Computed values

[SevenNet-0 (machine-learned potential)] ruthenium(IV) oxide (#136): formation energy = -1.0 eV/atom [experiment: formation enthalpy = -305 kJ/mol]
[r2SCAN] MoSi6W2 (#69) (remark: doubtful: it includes the strain energy of another functional's geometry): formation energy = -0.4 eV/atom
[PBE] AuPd (#221): formation energy = -0.1 eV/atom
[LDA] SSe2Te3Zn6 (#157): formation energy = -0.5 eV/atom